DFT results

At the HSE level, BaCu2P2 [I4/mmm] (remark: doubtful: it includes the strain energy of another functional's geometry) shows a formation energy of -0.54 eV per atom.
According to r²SCAN, tetragonal LaAsO4 [I41/amd] has a formation energy of -2.60 eV per atom. Measurements on LaAsO4 (P21/c) find a formation enthalpy of -1556.9 kJ/mol (298 K).
According to LDA, tetragonal AlGa3Ca [I4mm] (remark: doubtful: it includes the strain energy of another functional's geometry) has a formation energy of -0.36 eV per atom.
At the r²SCAN+D3(BJ) level, rhombohedral Al5Ga2As2Sb5 [R3m] (remark: doubtful: it includes the strain energy of another functional's geometry) shows a formation energy of -0.28 eV per atom.
At the r²SCAN level, La2PdGa [Amm2] shows a formation energy of -0.71 eV per atom.
According to LDA, tetragonal Al5Ni4Ta [P4/mmm] (remark: doubtful: it includes the strain energy of another functional's geometry) has a formation energy of -0.60 eV per atom.
According to r²SCAN, orthorhombic GaIn2BP3Sb [Amm2] has a formation energy of -0.15 eV per atom.
According to r²SCAN+D3(BJ), chloromagnesite (MgCl2) has a formation energy of -2.22 eV per atom. When MgCl2 (R-3m) is measured, the formation enthalpy is -641.32 kJ/mol (298.15 K).
At the vdW-DF-C09 level, tetragonal AlNi2Pt [I-4m2] shows a formation energy of -0.54 eV per atom.
According to MACE-MPA-0 (machine-learned potential), tetragonal CuMoV2 [P4/mmm] has a formation energy of 0.06 eV per atom.
According to HSE, tetragonal Au2HfCa [P4/mmm] has a formation energy of -0.57 eV per atom.
At the r²SCAN level, cubic AgSeF6 [Fm-3m] shows a formation energy of -1.55 eV per atom.
According to rVV10, monoclinic W2TiO8 [C2/m] has a formation energy of -2.52 eV per atom.
At the r²SCAN level, rhombohedral InK2CsCl6 [R-3] shows a formation energy of -1.93 eV per atom.
According to LAK, tetragonal Pd6TaMg [P4/mmm] has a formation energy of -0.45 eV per atom.
According to LDA, orthorhombic In2GeCl2Br2 [Immm] (remark: doubtful: it includes the strain energy of another functional's geometry) has a formation energy of -0.83 eV per atom.
At the optB86b-vdW level, rhombohedral AlBiSe3 [R3m] shows a formation energy of -0.57 eV per atom.
At the OFR2 level, rhombohedral TlSrB2O6 [R-3] shows a formation energy of -1.99 eV per atom.
At the rVV10 level, HfMoWO8 [P3m1] (remark: doubtful: it relaxed to a cell whose proportions differ from the given one's by over 8%) shows a formation energy of -2.60 eV per atom.
According to PET-OMAD-S (machine-learned potential), tetragonal ScCaSb [I4/mmm] has a formation energy of -0.88 eV per atom.
According to r²SCAN, monoclinic Zn2Ge2P3As [C2] has a formation energy of -0.27 eV per atom.
According to r²SCAN+D3(BJ), trigonal ZnSrO2 [P3121] has a formation energy of -2.33 eV per atom.
According to RPA@r²SCAN, B2 AlY has a formation energy of -0.49 eV per atom.
At the r²SCAN level, tetragonal MgRb2H4 [I4/mmm] shows a formation energy of -0.33 eV per atom.
According to vdW-DF3-opt1, monoclinic Mg2Ge2P3As [C2] (remark: doubtful: it includes the strain energy of another functional's geometry) has a formation energy of -0.31 eV per atom.
According to r²SCAN, rhombohedral TiMgF6 [R-3] has a formation energy of -3.77 eV per atom.
According to MS0, tetragonal NbTa2C2Si [I4mm] has a formation energy of -0.19 eV per atom.
At the PET-OMat-S (machine-learned potential) level, tetragonal GaRu2Sc3 [P4/mmm] shows a formation energy of -0.62 eV per atom.
At the MACE-MPA-0 (machine-learned potential) level, AgIrS2 [R-3m] shows a formation energy of -0.27 eV per atom.
At the optB88-vdW level, tetragonal Al2PbS4 [I422] shows a formation energy of -1.21 eV per atom.
At the r²SCAN level, CrCu3 [Pm-3m] (remark: not the ground state) shows a formation energy of 0.16 eV per atom.
At the r²SCAN+SOC level, trigonal InY3Mg2 [P-3m1] shows a formation energy of -0.34 eV per atom.